r²SCAN run on chalcopyrite AlGaN2 finished: electron occupation of the 2p subshell per nitrogen atom = 4.4, occupied N 2p band center relative to the valence band maximum = -2.44 eV
r²SCAN+rVV10 run on Cl6PuSc2 (C2/m, no. 12) finished: mean Bader charge on scandium atoms = 1.67 e, mean Bader charge on plutonium atoms = 1.25 e, mean Bader charge on chlorine atoms = -0.76 e